ZB GaAs, Sn_{Ga}-V_{Ga} associate, charge 0, spin 1, about Cs symmetry, nucleus: As with 4 Ga at 2.45 to 2.48 Å, 6.84 Å from the atom with the most spin, mean of 2 alike / DD-PBE0 on HSE06 geometries (remark: probably depends on the cell's size) / ⁷⁵As nuclear quadrupole coupling constant 12.8 MHz / N↑ − N↓ in the atom's Voronoi cell 0.043 electrons
baddeleyite-type HfO₂, Ba_{Hf}-N_{O} associate, charge +2, spin 1/2, on the O site with 3 Hf at a mean 2.08 Å, about C1 symmetry, nucleus: O with 3 Hf at 2.10 to 2.16 Å, 2.65 Å from the atom with the most spin / r2SCAN on HSE06 geometries (remark: in a test radical the isotropic part was over 25% off the all-electron value) / ¹⁷O A_iso -4.15 MHz / axial component of the ¹⁷O hyperfine tensor, (A∥ − A_iso)/2 -3.13 MHz
Ir(C2H4)2Cp adsorbed on Ir(100) / detailed balance with unit sticking on optB88-vdW//rev-vdW-DF2 (remark: the same calculation in rev-vdW-DF2 missed its lab check on binding energies) / log10 of the rate constant for desorption in s⁻¹ at 200 °C 1.2 / log10 of the rate constant for desorption in s⁻¹ at 300 °C 4.0 / log10 of the rate constant for desorption in s⁻¹ at 400 °C 6.0
breaking of the Ga-O bond by H₃PO₄(aq) in gallium silicate modeled as the cluster Ga(OH)₂(H₂O)-OSi(OH)₃, 1 M etchant, 3 more waters treated explicitly, bond from the metal to the incoming group forms first / PBE0-D3(BJ)/SMD//B3LYP-D4 (remark: this method missed its lab check; the metal has fewer neighbors than in many solids, so may react far more easily than its film; the metal may hold too few waters; ωB97M-V's barriers on metals are below measured ones; forms with a further bridge, which can be much lower, were left out) / free energy of activation ΔG_act (25 °C, max. rise from reactants or any prior minimum) 22.4 kJ/mol / decadic logarithm of the Eyring–Polanyi rate per bond in s⁻¹ at 25 °C with etchant at 1 mol dm⁻³ 8.9
freestanding Hf₀.₅Zr₀.₅O₂ membrane with (100) faces and 6 cation layers, derived from the polar oIII polymorph (Pca2_1), polar axis c, Hf and Zr in alternate planes, 1×2 cell, bare, doped with 1 N for O and 1 F for O per 51 Å² cell, dopants in the middle layers / PBEsol on r2SCAN+rVV10 geometries (remark: not checked against measurements; the doped film is only metastable) / E_sol(N), HF and NH₃ consumed, H₂O released 1.816 eV per N
ZrSiO4 (I41/amd), C on Si's site / HSE06 / luminescence band width at room temperature for capture of an electron by the defect with charge +1 0.79 eV
CuCl(110) facet, ligand transfer Cl* + CH3COOH → CH3COO* + HCl, which hands CH3COO to a top Cu atom (originally bonded to 3 Cl), periodic surface cell, 1.60 nm² in area / r2SCAN+rVV10 (remark: this method missed its lab check on barriers; no saddle was found; the ligand ends on another atom; the product has a lower form; the whole slab distorted, so it may not be the real surface) / E(TS) − E(adsorbed state) 1.62 eV
pristine anatase TiO₂(101) surface, band of the Mo-O stretch of O bonded to Mo and two Ti (one mode per cell) at the reacting site before the step MoO2Cl* → MoO2* + Cl* (earlier: MoO2Cl2 dissociates at its bond to Cl), computational cell 1.2 nm² in area / r2SCAN+rVV10 (remark: not checked against measurements) / absolute IR intensity A per cell (E-field perpendicular to the surface) 69 km/mol
AlCl₂I adsorbed on the Al-terminated NiAl(100) surface / r2SCAN+rVV10//rev-vdW-DF2 (remark: the same calculation in rev-vdW-DF2 missed its lab check on binding energies; some starts fell apart, so it may be short-lived) / harmonic Gibbs free energy of adsorption at 10 Pa and 200 °C -1.74 eV / harmonic Gibbs free energy of adsorption at 10 Pa and 300 °C -1.48 eV / harmonic Gibbs free energy of adsorption at 10 Pa and 400 °C -1.22 eV
Ga substituting for Si near the Si₃N₄/Al₀.₂₅Ga₀.₇₅N interfaces on both polar faces, interface 1, a-Si₃N₄ on the metal face of Al₀.₂₅Ga₀.₇₅N(0001), 5.6 Å into the Si₃N₄, site coordinated by 4 N / HISS (remark: one site in one model; shallow levels aren't counted; includes a wider rearrangement of the stack) / stable charge state at the VBM of Al₀.₂₅Ga₀.₇₅N 1 e / lowest-energy charge state with the Fermi level at the Al₀.₂₅Ga₀.₇₅N CBM -1 e
rutile TiO₂ with 1 Zn substituting for Ti and 1 Zn interstitial per 16 formula units, stress-free Cm structure, most stable atomic arrangement found, ideal rutile cell setting (a ≤ b) / PBEsol (remark: not checked against measurements; the rutile cell can't hold a distortion that may lower it) / a 4.614 Å / unit cell parameter b 4.700 Å / lattice constant c 2.940 Å / formula-unit volume 31.88 Å^3 / largest deviation of α, β or γ from 90° 0.6 °
the reaction Rh(cod)(Cp)* + H* → Rh(cod)* + CpH* on Rh(100), cod: 1,5-cyclooctadiene / optB88-vdW//rev-vdW-DF2 (remark: this method puts whole depositions too far uphill) / reaction energy with each species adsorbed separately -1.88 eV
a single In adatom at an A step (with a square microfacet) of Hf(0001) / PBEsol (remark: the same calculation in r2SCAN+rVV10 missed its lab check on metal adatoms) / adsorption energy of the adatom attached to the step from the lower terrace, free-atom reference (negative = bound) -3.743 eV
amorphous MgAl2O4, one Ne atom, at one cell's bottleneck, in a ring of 2 Al, 2 Mg and 4 O atoms, centred 1.2 Å from the nearest atom of the undisturbed glass, closest contact Ne to Mg 1.93 Å / PBE0-D3(BJ) on r2SCAN+rVV10 geometries (remark: not checked against measurements; a learned potential made the glass; bonds of the glass change) / percolation barrier for permeation through the glass, measured from the free gas 2.55 eV / activation energy for diffusion, from the most stable site to the top of the easiest path through the glass 2.12 eV
β-Ga₂O₃ (C2/m), Fe_{Ga}-Zr_{Ga} associate, lowest-energy configuration for each charge state / HSE06 (remark: the supercell may bias an open shell's anisotropy; not checked against measurements) / lowest principal value of the force dipole tensor at defect charge q = 0 (positive when it dilates the crystal) 13.6 eV / middle principal value of the elastic dipole tensor Pij at q = 0 (positive = expands the crystal) 14.5 eV / largest principal value of the elastic dipole tensor in charge state 0 (positive for lattice expansion) 16.2 eV
monoclinic ZrO₂ (P2₁/c), Ru_{Zr} center, charge -3, spin 1/2, about C1 symmetry, nucleus: O with 2 Zr at 1.92 to 2.00 Å, 2.89 Å from the atom with the most spin / HSE06 (remark: this charge is never the stable one) / smallest-magnitude principal value of the ¹⁷O hyperfine tensor -1.27 MHz / ¹⁷O principal hyperfine coupling constant (middle by magnitude) -1.43 MHz / largest-magnitude principal value of the ¹⁷O hyperfine tensor -3.25 MHz / core contribution to the ¹⁷O Fermi contact term 0.17 MHz